Calculated properties

[ωB97M-V//ωB97X-D3(BJ)] the gas-phase dissociation Nb(OEt)5 → Nb(OEt)4 + OEt (remark: not checked against measurements; a structure keeps a stray imaginary mode): bond cleavage energy at 0 K = 3.76 eV
[ωB97M-V//ωB97X-D3(BJ)] gas-phase dissociation SnHMe → SnH + CH3 (remark: not checked against measurements): bond cleavage energy at 0 K = 2.31 eV